Simulation summary

With PBEsol, we obtain for Sr substituting for W in WP2 (C2/m) (1 in 12) a density of states within about 0.4 eV of the Fermi level of 0.334 states/eV per atom.

Calculations on Ca3LaNi8 (R3m) with r2SCAN yield a density of states within about 0.4 eV of the Fermi level of 0.753 states/eV per atom.

Calculations on a Si-on-Ge substitution (Si_Ge) (next to 3 Pd) in La2PdCuGe2 (P-6m2) (12.5% Si-doped) with AM05 (remark: doubtful) yield a density of states within about 0.4 eV of the Fermi level of 0.641 states/eV per atom.

Calculations on LaScPd5PtSi (Cm) with r2SCAN yield a density of states within about 0.4 eV of the Fermi level of 0.364 states/eV per atom.

With PBEsol, we obtain for an O-on-C substitution (O_C) (next to 6 V) in Nb5V3C3N5 (P3m1) (11.1% O-doped) a density of states within about 0.4 eV of the Fermi level of 0.440 states/eV per atom.

With r2SCAN+SOC, we obtain for a Nb-on-Hf substitution (Nb_Hf) in ordered Hf0.5Zr1.5N (Cmmm) (1 of 4 replaced) a density of states within about 0.4 eV of the Fermi level of 0.431 states/eV per atom.

Calculations on a Bi-on-Ta substitution (Bi_Ta) in TaSi4C5 (P3m1) (1 of 4 replaced) with r2SCAN yield a density of states within about 0.4 eV of the Fermi level of 0.164 states/eV per atom.

Calculations on a Ru-on-In substitution (Ru_In) in Bi2Te3-type In2Te3 (1 of 14 replaced) with LDA yield a density of states within about 0.4 eV of the Fermi level of 0.364 states/eV per atom.